DFT results

## W<sub>3</sub>V<sub>2</sub>Nb [Cmmm, no. 65]
SevenNet-l3i5 (machine-learned potential) results
remark: without LO-TO splitting
highest optical phonon frequency at Γ: 289 cm^-1

## FePd [R-3m]
PET-OMat-S (machine-learned potential) results
Hill shear modulus: 62.05 GPa
VRH-averaged elastic modulus E: 164.7 GPa
total energy with respect to the P3m1 structure: -8.77 meV/atom
ν<sub>VRH</sub>: 0.327
v<sub>L</sub> (polycrystal): 4.984 km s⁻¹
shear sound speed (polycrystalline): 2.529 km s⁻¹

## manganese disulphide [R-3m, no. 166], same cell size and shape as TaS<sub>2</sub>
LDA (VWN) results
net magnetization: 0.97 μB per atom

## GaInSc<sub>2</sub>O<sub>6</sub> [Cm, no. 8], Cm-ordered, unlike-pair fraction 29%
PBE results
a: 11.46 Å
b lattice parameter: 3.217 Å
length of lattice vector c: 7.084 Å
theoretical density: 4.905 g/cc
average nearest-neighbour interatomic distance: 1.996 Å

## R8 Si [R-3], +0.5% uniaxial strain along [0001]
r2SCAN results
calculated band gap: 0.00 eV
experiment: unstrained Si (diamond, Fd-3m): band gap 1.17 eV

## LaAs<sub>2</sub>FeO<sub>6</sub> [R3, no. 146], same cell size and shape as LaSb<sub>2</sub>FeO<sub>6</sub>
PBEsol results
average nearest-neighbour interatomic distance: 1.905 Å
average distance from the As site to its 3 nearest neighbors: 1.844 Å

## Ga2Al2GeO8 [Cm], -1% uniaxial strain along [001]
SevenNet-l3i5 (machine-learned potential) results
E(ε) − E(0): 0.749 meV/atom
uniaxial stress (tension positive): -2.274 GPa

## Ga<sub>3</sub>PbCo<sub>3</sub>Mn [R3, no. 146], +2% equibiaxial strain in (0001)
PET-OMat-S (machine-learned potential) results
remark: doubtful: it relaxed to a cell whose proportions differ from the given one's by over 8%
E(ε) − E(0): 4.582 meV/atom
mean biaxial stress (tension positive): 2.468 GPa

## Re<sub>2</sub>S<sub>3</sub>Se [P3m1, no. 156]
LDA (VWN) results
net magnetization: 0.00 μB per atom

## InSc<sub>4</sub>N<sub>5</sub> [R-3m, no. 166]
LDA results
remark: doubtful: it includes the strain energy of another functional's geometry
ΔE<sub>f</sub>: -1.89 eV per atom

## Cr2O3 [R-3c], +0.75% uniaxial strain along [11-20]
CHGNet 0.3.0 (machine-learned potential) results
E(ε) − E(0): 0.283 meV/atom
uniaxial stress (tension positive): 1.170 GPa

## LaYO3 [P3m1], -2.25% uniaxial strain along [1-100], other dimensions held
PBE results
remark: doubtful: the k-points may have missed a band edge, or a crossing of bands
CBM effective mass: 1.08 m₀